First-principles data

tin arsenide (space group P63/mmc, hexagonal) / PET-OMAD-S (machine-learned potential) (remark: without LO-TO splitting) / top zone-centre optical mode 169 cm⁻¹
Cu2Ni (space group P-3m1, trigonal), +0.75% uniaxial strain along [11-20] / CHGNet 0.3.0 (machine-learned potential) (remark: without LO-TO splitting) / top zone-centre optical mode 208 cm⁻¹
Al5NbPtTi (space group Pmm2, orthorhombic) / PBEsol (remark: without LO-TO splitting) / top zone-centre optical mode 377 cm⁻¹
TiV2SiC4 (space group P3m1), on the lattice of TiMo2SiC4 / SevenNet-0 (machine-learned potential) (remark: doubtful: it relaxed to a cell whose proportions differ from the given one's by over 8%; without LO-TO splitting) / top zone-centre optical mode 633 cm⁻¹
CuGeP2 (space group I-42d, tetragonal), +1% biaxial strain in the (001) plane / r2SCAN (remark: without LO-TO splitting) / top zone-centre optical mode 360 cm⁻¹
ScAlN2 (space group Pmn21) / r2SCAN (remark: without LO-TO splitting) / top zone-centre optical mode 714 cm⁻¹
magnesium chromate (space group P21/c, monoclinic), on the lattice of MgMoO4 / r2SCAN (remark: without LO-TO splitting) / top zone-centre optical mode 991 cm⁻¹
tristrontium dibismuthide (space group P-3m1, trigonal) / PBEsol (remark: without LO-TO splitting) / top zone-centre optical mode 119 cm⁻¹